DFT results

ZrTiN2 [R-3m], (0001) surface, ending in half a plane of Zr over N / r²SCAN / shift of the outer Zr atoms toward the vacuum, relative to the slab midplane: -0.26 Å
orthorhombic KClO3 [Pnma], (100) face, O termination above Cl / r²SCAN / shift of the outer O atoms toward the vacuum, relative to the slab midplane: -0.09 Å
L10 MnPt, (001) face, half a plane of Mn termination above Pt / r²SCAN / shift of the outer Mn atoms toward the vacuum, relative to the slab midplane: -0.26 Å
orthorhombic CsCdAuS2 [Cmme], (111) face, half a plane of Au termination above Cs / r²SCAN+rVV10 / shift of the outer Au atoms toward the vacuum, relative to the slab midplane: -1.27 Å
Pt2ZrAl [P63/mmc], (10-11) surface, ending in half a plane of Al over Zr / r²SCAN / shift of the outer Al atoms toward the vacuum, relative to the slab midplane: -0.17 Å
alpha-CsCl, (211) face, half a plane of CsCl termination above CsCl / r²SCAN+rVV10 / shift of the outer Cs atoms toward the vacuum, relative to the slab midplane: 0.02 Å / shift of the outer Cl atoms toward the vacuum, relative to the slab midplane: 0.00 Å
AgIn2SbTe2 [I-4m2], (112) surface, ending in InTe over AgSb / r²SCAN+rVV10 / shift of the outer In atoms toward the vacuum, relative to the slab midplane: -1.23 Å / shift of the outer Te atoms toward the vacuum, relative to the slab midplane: -0.33 Å
tetragonal Zr2CoH5 [P4/ncc], (001) face, CoH (out of CoH2) termination above 4 H / r²SCAN / shift of the outer Co atoms toward the vacuum, relative to the slab midplane: -0.24 Å / shift of the outer H atoms toward the vacuum, relative to the slab midplane: -0.42 Å
orthorhombic CoAsS [Pmn21], (110) face, AsS termination above 2 Co / r²SCAN / shift of the outer S atoms toward the vacuum, relative to the slab midplane: -0.16 Å / shift of the outer As atoms toward the vacuum, relative to the slab midplane: -0.07 Å
Au3In2 [P-3m1], (10-11) surface, ending in Au over AuIn2 / r²SCAN / shift of the outer Au atoms toward the vacuum, relative to the slab midplane: -0.35 Å
tetragonal FeTiTaO6 [P42nm], (100) face, 3 O termination above FeTiTa / r²SCAN+U / shift of the outer O atoms toward the vacuum, relative to the slab midplane: 0.06 Å
Bi6RuO12 [P-1], (10-1) surface, ending in Bi over O and BiO / r²SCAN / shift of the outer Bi atoms toward the vacuum, relative to the slab midplane: -0.22 Å
cubic YNiSb [F-43m], (100) face, half a plane of Ni termination above YSb / r²SCAN / shift of the outer Ni atoms toward the vacuum, relative to the slab midplane: -0.48 Å
tetragonal MgGa2SiAs4 [I-42m], (001) face, half a plane of Ga termination above 2 As / r²SCAN / shift of the outer Ga atoms toward the vacuum, relative to the slab midplane: -1.21 Å
orthorhombic CdZn3O4 [Pmn21], (010) face, CdZnO termination above O / r²SCAN / shift of the outer Zn atoms toward the vacuum, relative to the slab midplane: -0.42 Å / shift of the outer Cd atoms toward the vacuum, relative to the slab midplane: -0.18 Å / shift of the outer O atoms toward the vacuum, relative to the slab midplane: -0.04 Å
trigonal PtB [P-3m1], (10-10) face, PtB termination above PtB / r²SCAN / shift of the outer Pt atoms toward the vacuum, relative to the slab midplane: -0.16 Å / shift of the outer B atoms toward the vacuum, relative to the slab midplane: -0.15 Å
rhombohedral GaAlAsP [R3m], (11-20) face, GaAlAsP termination above GaAlAsP / r²SCAN / shift of the outer Ga atoms toward the vacuum, relative to the slab midplane: -0.49 Å / shift of the outer Al atoms toward the vacuum, relative to the slab midplane: -0.40 Å / shift of the outer As atoms toward the vacuum, relative to the slab midplane: 0.32 Å / shift of the outer P atoms toward the vacuum, relative to the slab midplane: 0.08 Å
BaGaAlTe4 [P4/nbm], (100) surface, ending in 2 Te over BaGaAl / r²SCAN+rVV10 / shift of the outer Te atoms toward the vacuum, relative to the slab midplane: 0.05 Å
orthorhombic CoB [Pnma], (210) face, B termination above Co / r²SCAN / shift of the outer B atoms toward the vacuum, relative to the slab midplane: -0.09 Å
CuSb2F12 [P-1], (001) surface, ending in F over F and SbF / r²SCAN+rVV10 / shift of the outer F atoms toward the vacuum, relative to the slab midplane: 0.01 Å
tetragonal LaAu2F8 [I422], (001) face, half a plane of Au termination above 4 F / r²SCAN / shift of the outer Au atoms toward the vacuum, relative to the slab midplane: -1.19 Å
cubic MgCu4Sn [F-43m], (110) face, half a plane of Cu termination above MgCu2Sn / r²SCAN / shift of the outer Cu atoms toward the vacuum, relative to the slab midplane: -0.29 Å
cubic CdPo [F-43m], (100) face, half a plane of Cd termination above Po / r²SCAN+rVV10 / shift of the outer Cd atoms toward the vacuum, relative to the slab midplane: -1.67 Å
2H-CuCrO2, (10-11) face, half a plane of O termination above half a plane of CuO, half a plane of Cr, half a plane of CuO, half a plane of O and Cr / r²SCAN+U / shift of the outer O atoms toward the vacuum, relative to the slab midplane: -0.07 Å